Crystal  Symmetry  System  Method  Remark  Result
a-Si$_{3}$N$_{4}$ with 4.3 NH$_{2}$/nm² and 4.3 NH/nm²  -  reaction Mo(cht)(CO)3 → Mo(cht)(CO)2* + CO (Mo(cht)(CO)3 = tricarbonyl(cycloheptatriene)molybdenum) at a full inhibitor layer of acetylacetone (enol) (bound by Hacac + NH2* → C5H7O2* + NH3; 3.4 per nm²), less one molecule per cell,, 1.16 nm² slab cell, gas phase at 10 Pa  transition-state theory on r²SCAN+rVV10  not checked against measurements; from a constrained structure, not a true saddle; its edge-sharing tetrahedra may be unusually reactive; one patch of a glass that a learned potential made; the slab has a lower form; with estimated vibrations  log10 of the attempt frequency for reaction from the adsorbed state in s⁻¹ at 250 °C 12.3; log10(k/s⁻¹) from the adsorbed state at 250 °C -16.9
LaOs4Sb12  Im-3  r2SCAN structure  GGA-PBEsol  -  ballistic-limit conductance per cross-sectional area, current crossing the (001) plane 0.210 ×10¹⁵ S/m²; ballistic-limit conductance per cross-sectional area, current crossing the (110) plane 0.217 ×10¹⁵ S/m²; ballistic-limit conductance per cross-sectional area, current crossing the (111) plane 0.223 ×10¹⁵ S/m²
wurtzite AlN  P63mc  W on Al's site, charge +1, 2 unpaired electrons  HSE06 (partly with r²SCAN force constants) + T-matrix  not checked against measurements; the defect's scattering is probably a little low; a weak resonance can come from the cell's size; leaves out scattering by the defect's spin or reorientation  frequency of resonant phonon scattering 2.3 THz
elementary step Al(CH$_{3}$)$_{2}$Cl* + TiCl$_{4}$* → Al(CH$_{3}$)$_{2}$Cl$_{2}$* + TiCl$_{3}$* on Al-terminated Al$_{3}$Ti(110)  -  -  harmonic transition-state theory on RPBE//rev-vdW-DF2  close to its periodic image, so may depend on the cell's size  300 °C reverse rate constant per site at unit coverages, log10(k/s⁻¹) -1.3
a-InGaZnO$_{4}$ (cooling rate 3 K/ps)  -  O atom (bonded to 3 In and 1 Zn; 3.47 Å from the defect) at interstitial H (charge +1; as a hydroxyl; nearest metals Zn at 2.5 Å, In at 2.6 Å, Ga at 2.9 Å, Zn at 2.9 Å and Zn at 3.1 Å)  r2SCAN meta-GGA  not checked against measurements; a learned potential made the glass; includes a lasting rearrangement of the glass; without the cell's charged background, about 0.2 eV higher per unit of positive charge; with the core hole its sign may differ  initial-state O 1s core-level shift (CLS) from the mean O binding energy in the defect-free film -0.33 eV; initial-state contribution to the O 1s binding energy shift, referenced to the same atom with no defect present 0.00 eV
monoclinic gallium(III) oxide  -  $\mathrm{Cr_{Ga}}$ center, Ga site, CN = 6 (O), d$_{avg}$ = 2.00 Å, M = 2 μB (q = +1), 3 μB (q = 0)  HSE06 hybrid DFT  -  ε(1+/0) − E$_{v}$ 1.21 eV; donor ionization energy (1+/0) 3.00 eV
the reaction HCHO* → CH2* + O* on Cu(111)  -  -  optB88-vdW//rev-vdW-DF2  not checked against measurements  reaction energy relative to isolated adsorbed species, without coadsorbate interactions 0.48 eV
the reaction Si2* → 2 Si* on Rh(211)  -  -  RPBE//rev-vdW-DF2  an adsorbate's atoms are at most weakly bonded to each other; the barrier may be too low, as DFT didn't follow the whole path  E$_{TS}$ − E$_{IS}$, with the adsorbed reactant as initial state 0.56 eV
aqueous half-reaction [Cu(OH)2(H2O)3] + H⁺ + e⁻ ⇌ [Cu(OH)(H2O)] + 3 H2O  -  -  LC-ωPBE-D3(BJ)/SMD//B3LYP-D4 with no outer waters  the same calculation in ωB97M-V/SMD missed its lab check; the method's mean absolute error on like measurements is 0.44 V  standard half-cell reduction potential versus SHE 1.25 V
α-cristobalite SiO$_{2}$(101) with a single-silanol surface concentration of 4.9 × 10¹⁴ cm⁻²  -  reaction O-H* + TiI4 → O-TiI3* + HI (first ligand exchange), cell area 1.63 nm²  transition-state theory on HSE06-D3(BJ)//r²SCAN+rVV10 with a ωB97M-V cluster correction  r2SCAN+rVV10 missed its lab check on barriers  common logarithm of the rate coefficient in s⁻¹ for reaction from the adsorbed state at T = 300 °C 6.4; common logarithm of the rate coefficient in s⁻¹ for reaction from the adsorbed state at T = 400 °C 7.2
wurtzite Al$_{0.67}$Sc$_{0.33}$N with 16.7% B on the cation sublattice  -  (0001) thin film under 0% biaxial strain, one quasirandom Al$_{24}$Sc$_{16}$B$_{8}$N$_{48}$ supercell  DFT-LDA  the same calculation in r2SCAN+rVV10 missed its lab check  high-frequency dielectric constant perpendicular to the c axis 5.79; ε$_{∞}$,∥ 5.93
gaseous α-terpinene  -  name: 1-isopropyl-4-methyl-1,3-cyclohexadiene  ωB97M-V//ωB97X-D3(BJ)  -  cation relaxation energy (E$_{relaxed}$ − E$_{neutral}$ geometry) -0.25 eV
surface reaction Ti(CH$_{3}$)$_{2}$* → Ti(CH$_{3}$)* + CH$_{3}$* on the Si termination of TiSi(210) indexed with b < c < a  -  -  rev-vdW-DF2  this method puts whole depositions too far uphill  reaction energy relative to isolated adsorbed species, without coadsorbate interactions 0.78 eV
silicon (Si)  -  $\mathrm{Co_{i}}$-$\mathrm{Al_{Si}}$ pair, charge q = 0, electron spin 1, symmetry ≈ C_3v  r²SCAN on HSE06 geometries  -  total spin population on the Al atoms 0.07 electrons; total spin population on the Co atoms 1.62 electrons; total spin population on the Si atoms 0.31 electrons
an isolated pair of neutral Te and Ta atoms  -  lowest electronic state found, positive if the Ta end is positive  scalar-relativistic r²SCAN  -  permanent dipole moment (PDM) at R = 0.9 Å 0.08 D; permanent dipole moment (PDM) at R = 1 Å 0.13 D; permanent dipole moment (PDM) at R = 1.1 Å 0.21 D; permanent dipole moment (PDM) at R = 1.2 Å -0.68 D; permanent dipole moment (PDM) at R = 1.3 Å -0.56 D; permanent dipole moment (PDM) at R = 1.4 Å -0.90 D
MgZn2-type ScRu$_{2}$  -  -  RPBE + Boltzmann transport  the same calculation in r2SCAN missed its lab check; the mean free path is too short for Boltzmann transport to be reliable  ρ$_{ph}$ along the a axis at 373 K 105 micro-ohm cm; electrical resistivity due to phonon scattering at 373 K, current along c 59.6 micro-ohm cm; orientationally averaged phonon-limited resistivity at 373 K 83.7 micro-ohm cm
amorphous HfO$_{2}$ surface with an OH density of 6.7 nm⁻²  -  benzaldehyde adsorbed, surface cell area 1.19 nm²  r²SCAN+rVV10  not checked against measurements; one patch of a glass that a learned potential made  adsorption energy of the intact molecule, negative when bound -1.41 eV
cyclo[CCCH$_{2}$CHCCCHCH$_{2}$]_ad → CCHCH$_{2}$CCCH$_{2}$CHC_ad on the (211) surface of Ir  -  -  rev-vdW-DF2  this method missed its lab check  E$_{TS}$ − E$_{IS}$, with the adsorbed reactant as initial state 0.94 eV
heavily doped GaAs (F-43m) with 1.56% substitution of As by Bi ([Bi] = 3.4×10²⁰ cm⁻³)  -  periodic dopants in charge state q = 0, undoped lattice parameters from r2SCAN, w/o SOC  r2SCAN meta-GGA  not checked against measurements  dopant-induced VB edge shift (host-core reference) 0.048 eV; retained spectral weight at the valence band maximum (VBM) 95 %; atom-projected weight of Bi at the valence band edge E$_{V}$ 4.5 %; ΔE$_{CBM}$ (doped minus undoped, host cores aligned) 0.009 eV; band-unfolding weight of the CBM state 98 %; Bi contribution to the conduction band minimum 0.4 %
SiCl$_{2}$* on Si-terminated C54-TiSi$_{2}$(111)  -  -  RPBE//rev-vdW-DF2  the same calculation in rev-vdW-DF2 missed its lab check on binding energies  harmonic free energy of adsorption at 10 Pa and 200 °C 0.03 eV; harmonic free energy of adsorption at 10 Pa and 300 °C 0.28 eV; harmonic free energy of adsorption at 10 Pa and 400 °C 0.53 eV
the reaction CH3N(CH3)CH2CN(CH3)CH3* → CH3N(CH2)CH2CN(CH3)CH3* + H* on Ni(111)  -  -  rev-vdW-DF2  -  TS C···H distance (bond cleavage) 1.49 Å; imaginary frequency of the transition state (magnitude, rigid slab) 1001 1/cm; net Bader charge of the adsorbate at the transition state -0.39 e; zero-point energy correction to the forward activation energy -0.18 eV
dissociation of adsorbed MoO((CH$_{3}$)$_{3}$CN) into adsorbed MoO and adsorbed (CH$_{3}$)$_{3}$CN on Mo(110)  -  -  harmonic transition-state theory on rev-vdW-DF2  this method missed its lab check on barriers; no saddle, and the path may rise further  300 °C reverse rate constant per site at unit coverages, log10(k/s⁻¹) 10.7
Cl at the Mo(110)/TiN(001) coincidence interface  -  most stable site, solute coverage 1 atom per 0.84 nm², 12:10 coincidence cell, 26.2° rotation, TiN strained -1.9% and -4.1%  r2SCAN meta-GGA  an idealized interface, with no sites tried inside the TiN  nearest Mo neighbor distance of the Cl solute 2.37 Å; nearest N neighbor distance of the Cl solute 2.78 Å; nearest Ti neighbor distance of the Cl solute 3.20 Å; Bader charge of the Cl solute -0.74 e; atomic volume of the Cl solute (Voronoi) 19.0 Å³
gas-phase reaction AlCl3 + H2O → AlCl2(OH) + HCl  -  -  r²SCAN-D4//PBE0-D3(BJ)  not checked against measurements  ΔH$_{rxn}$ at 298 K 14.9 kJ mol⁻¹